Q: What does r2SCAN+rVV10 give for K3Li3As2 (R-3m)?
A: The nearest-neighbour bond length d(Li–As) is 2.47 angstrom, the nearest-neighbour bond length d(K–As) is 3.30 angstrom and the smallest potassium–potassium separation d_min is 3.69 angstrom.

Q: What does r2SCAN give for townendite (Na8ZrSi6O18)?
A: The nearest-neighbour bond length d(Si–O) is 1.58 angstrom, the nearest-neighbour bond length d(Zr–O) is 2.09 angstrom and the nearest-neighbour bond length d(Na–O) is 2.25 angstrom.

Q: What does r2SCAN give for MnPd14Au (P4/mmm, No. 123)?
A: The smallest palladium–palladium separation d_min is 2.74 angstrom, the nearest-neighbour bond length d(Mn–Pd) is 2.76 angstrom and the nearest-neighbour bond length d(Pd–Au) is 2.77 angstrom.

Q: What does r2SCAN+rVV10 give for Sr8SnBi5 (I-4)?
A: The nearest-neighbour bond length d(Sr–Bi) is 3.36 angstrom and the nearest-neighbour bond length d(Sr–Sn) is 3.48 angstrom.

Q: What does r2SCAN give for Ce6ZnSi2S14 (P3, No. 143)?
A: The nearest-neighbour bond length d(Si–S) is 2.10 angstrom, the nearest-neighbour bond length d(Zn–S) is 2.54 angstrom and the nearest-neighbour bond length d(Ce–S) is 2.82 angstrom.

Q: What does r2SCAN+U+rVV10 give for KCoAlCl6 (C2, No. 5)?
A: The nearest-neighbour bond length d(Al–Cl) is 2.33 angstrom, the nearest-neighbour bond length d(Co–Cl) is 2.44 angstrom and the nearest-neighbour bond length d(K–Cl) is 3.07 angstrom.

Q: What does r2SCAN give for TaCoGa (P-6m2)?
A: The nearest-neighbour bond length d(Co–Ga) is 2.40 angstrom and the nearest-neighbour bond length d(Ta–Co) is 2.78 angstrom.

Q: What does r2SCAN give for ScHf2Zn2 (Cmcm, No. 63)?
A: The nearest-neighbour bond length d(Hf–Zn) is 2.77 angstrom and the nearest-neighbour bond length d(Sc–Zn) is 2.89 angstrom.

Task: estimate the r2SCAN+rVV10 result for C38H36 (P-1, No. 2).
Answer: nearest-neighbour bond length d(C–H) 1.08 angstrom and smallest carbon–carbon separation d_min 1.25 angstrom

Task: estimate the r2SCAN+rVV10 result for PbInNpCl6 (P-31c, No. 163).
Answer: nearest-neighbour bond length d(Np–Cl) 2.75 angstrom, nearest-neighbour bond length d(Pb–Cl) 2.89 angstrom and nearest-neighbour bond length d(In–Cl) 3.14 angstrom

Task: estimate the r2SCAN result for BaCa2Au9 (R-3m).
Answer: smallest gold–gold separation d_min 2.78 angstrom, nearest-neighbour bond length d(Ca–Au) 3.27 angstrom and nearest-neighbour bond length d(Ba–Au) 3.29 angstrom

Q: What does r2SCAN give for Ba4FeGa2S6F4 (Pnma, No. 62)?
A: The nearest-neighbour bond length d(Ga–S) is 2.24 angstrom, the nearest-neighbour bond length d(Fe–S) is 2.51 angstrom and the nearest-neighbour bond length d(Ba–F) is 2.63 angstrom.

Q: What does r2SCAN give for BaMgAg4Zn2 (R-3m, No. 166)?
A: The nearest-neighbour bond length d(Mg–Ag) is 2.63 angstrom, the nearest-neighbour bond length d(Ag–Zn) is 2.72 angstrom and the nearest-neighbour bond length d(Ba–Ag) is 3.43 angstrom.

Q: What does r2SCAN give for Sr2(Cl2)(SeO4)2 (C2/m, No. 12)?
A: The nearest-neighbour bond length d(Se–O) is 1.62 angstrom, the smallest chlorine–chlorine separation d_min is 1.99 angstrom and the nearest-neighbour bond length d(Sr–O) is 2.40 angstrom.

Task: estimate the r2SCAN result for Y4RuAu (C2/c, No. 15).
Answer: nearest-neighbour bond length d(Y–Ru) 2.73 angstrom and nearest-neighbour bond length d(Y–Au) 3.00 angstrom

Task: estimate the r2SCAN result for HfNb2Ir (F-43m).
Answer: nearest-neighbour bond length d(Hf–Ir) 2.82 angstrom, nearest-neighbour bond length d(Hf–Nb) 2.82 angstrom and smallest niobium–niobium separation d_min 2.82 angstrom